When neutral antisite Mo on the W sublattice (next to 4 Mo and 4 W) in ordered W$_{0.75}$Mo$_{0.25}$ (P4/mmm) (32-atom host supercell) is calculated with DFT (PBEsol), the density of states within about 0.4 eV of the Fermi level is 0.527 states/eV per atom.
When Sc at the In position in PdIn intermetallic (Pm$\bar{3}$m) (sublattice concentration 1/16) is calculated with HSE06 hybrid DFT, the density of states within about 0.4 eV of the Fermi level is 0.299 states/eV per atom.
We ran DFT-LDA on 1T-SiTe2 (P-3m1) and found that its density of states within about 0.4 eV of the Fermi level is 0.447 states/eV per atom.
When Pt$_4$Ni$_3$ intermetallic (R3) is calculated with r2SCAN+rVV10, the density of states within about 0.4 eV of the Fermi level is 1.019 states/eV per atom, the spin polarisation near the Fermi level is -52.00 % and the largest spin moment on one atom is 0.991 μB.
When a neutral vanadium vacancy defect in VMoC (vanadium molybdenum carbide) (P3m1) (27-atom host supercell) is calculated with DFT (PBEsol), the density of states within about 0.4 eV of the Fermi level is 0.572 states/eV per atom.
We ran HSE06 hybrid DFT on AuPdCo$_2$La$_4$C$_2$ (I4/mmm) and found that its density of states within about 0.4 eV of the Fermi level is 0.417 states/eV per atom, its shear modulus (Hill average) is 39.22 GPa, its Young's modulus (Hill average) is 104.2 GPa, its highest zone-centre vibration of the computed cell is 736.6 cm⁻¹, its Poisson's ratio (Hill average) is 0.328 and its longitudinal speed of sound in a polycrystal is 4.352 km/s.
We ran optB88-vdW on P at the Se position in ordered InTe$_{0.5}$Se$_{0.5}$ (R$\bar{3}$m) (sublattice concentration 1/7) and found that its density of states within about 0.4 eV of the Fermi level is 0.440 states/eV per atom.
We ran r2SCAN meta-GGA on Cu at the Cr position in WCrMn$_4$ intermetallic (F$\bar{4}$3m) (sublattice concentration 1/4) (remark: doubtful: the cell isn't fully relaxed) and found that its density of states within about 0.4 eV of the Fermi level is 1.077 states/eV per atom, its spin polarisation near the Fermi level is 48.47 %, its net spin moment of the cell is 26.66 μB and its largest spin moment on one atom is 2.574 μB.
We ran MS-PBEl on Cs at the Ba position (site 1 of 2) in InBa$_3$Sb$_2$O$_9$ (P$\bar{3}$m1) (x_Cs = 16.7%) and found that its density of states within about 0.4 eV of the Fermi level is 0.035 states/eV per atom.
When O at the C position in Hf$_3$CSb (Cmcm) (sublattice concentration 1/6) is calculated with r2SCAN meta-GGA, the density of states within about 0.4 eV of the Fermi level is 0.371 states/eV per atom.
When In at the Al position (14-fold site) in Fe$_4$Al$_3$Si (iron aluminum silicide) (P4/mmm) (sublattice concentration 1/12) is calculated with optB86b-vdW, the density of states within about 0.4 eV of the Fermi level is 1.038 states/eV per atom, the spin polarisation near the Fermi level is -8.12 %, the net spin moment of the cell is 1.569 μB and the largest spin moment on one atom is 0.785 μB.
When Pb at the Ga position in URhGa intermetallic (P$\bar{6}$2m) (x_Pb = 11.1%) is calculated with HSE06 hybrid DFT, the density of states within about 0.4 eV of the Fermi level is 0.476 states/eV per atom, the spin polarisation near the Fermi level is 2.59 %, the net spin moment of the cell is 20.19 μB and the largest spin moment on one atom is 2.008 μB.
We ran r2SCAN+D3(BJ)-ATM on Y5AgIn4 (P4/mmm) and found that its density of states within about 0.4 eV of the Fermi level is 0.619 states/eV per atom.
When orthorhombic ReSe8W3 (Pmm2, orthorhombic) is calculated with DFT-LDA (remark: doubtful: the average over energy may be far from the value at the Fermi level itself, and can even change the other way), the density of states within about 0.4 eV of the Fermi level is 0.221 states/eV per atom.
We ran HSE06 hybrid DFT on Sr$_2$Ga$_2$Ge (strontium gallium germanide) (C2/m) and found that its density of states within about 0.4 eV of the Fermi level is 0.287 states/eV per atom.
When Sc6Te5BrS6 (C2/m) (close pair) is calculated with HSE06 hybrid DFT, the density of states within about 0.4 eV of the Fermi level is 0.176 states/eV per atom.